{"compound": "tetragonal In₅ReCe", "space_group": "P4/mmm", "method": "MACE-MPA-0 (machine-learned potential)", "Voigt–Reuss–Hill shear modulus [GPa]": 42.90, "isotropic Young's modulus in the Voigt–Reuss–Hill (VRH) scheme [GPa]": 107.3, "C11 [GPa]": 133.2, "C12 [GPa]": 25.40, "C13 [GPa]": 54.80, "C33 [GPa]": 109.6}
{"compound": "tetragonal ordered CeCoSn₀.₅Ge₀.₅H", "space_group": "P4mm", "method": "SevenNet-l3i5 (machine-learned potential)", "Voigt–Reuss–Hill shear modulus [GPa]": 27.98, "isotropic Young's modulus in the Voigt–Reuss–Hill (VRH) scheme [GPa]": 75.49, "C11 [GPa]": 138.0, "C12 [GPa]": 76.49, "C13 [GPa]": 66.09, "C33 [GPa]": 86.81}